## 4H-carborundum, titanium on the silicon site adjacent to hydrogen in an interstitial position, on the quasi-cubic site of Si, net spin 1 μB at charge 0 and 0 μB at charge -1, in a metastable form at charge 0
HSE06 + one-dimensional multiphonon theory results
remark: one charge is never the lowest (negative U); near or past the s-wave limit, so it only shows fast capture; such values missed their lab check badly, and real capture can be far faster
hole capture cross-section σp at 300 K via direct multiphonon emission, defect charge q = -1 before capture: 2.8e-14 cm²
hole capture cross-section σp at 150 K via direct multiphonon emission, defect charge q = -1 before capture: 4.8e-14 cm²
hole capture cross-section σp at 450 K via direct multiphonon emission, defect charge q = -1 before capture: 2.3e-14 cm²
nonradiative hole capture coefficient at 300 K, direct multiphonon emission, for a centre initially in charge state -1: 2.6e-07 cm³/s
activation energy of the hole capture cross section near 300 K for charge state -1: -0.02 eV

## monoclinic hafnium dioxide in P21/c, hydrogen in an interstitial position adjacent to an oxygen self-interstitial, net spin 1 μB at charge +2 and 0 μB at charge +1, in a metastable form at charge +1
HISS + one-dimensional multiphonon theory with HSE06 coupling results
remark: the pair isn't bound at some charges; one vibration describes it poorly; one charge is only metastable; the host also self-traps holes; from an extrapolated curve; such values missed their lab check badly, and real capture can be far faster
hole capture cross-section σp at 300 K via direct multiphonon emission, defect charge q = +1 before capture: 1.5e-17 cm²